At the r2SCAN+rVV10 level, Pca2₁ ZrO2 with 12.5% Ce on the cation sites ((111) thin film, 0% epitaxial strain, one Zr28Ce4O64 SQS supercell, lowest unconstrained path found for ferroelectric switching of 32 f.u.) (remark: not checked against measurements) shows a switching barrier of 21.0 meV per formula unit. At the hybrid DFT (HSE06) level, Ga-site vanadium in monoclinic gallium oxide (Ga site with O coordination number 6 and average bond distance 2.00 Å, supercell moment 0 μB for charge +2, 1 μB for charge +1, metastable atomic arrangement for charge +2) (remark: such barriers missed their lab check, and real ones can be far lower) shows a classical capture barrier from the configuration-coordinate curves (electron capture at charge +2) of 0.78 eV and a Marcus capture barrier (electron capture at charge +2) of 0.88 eV.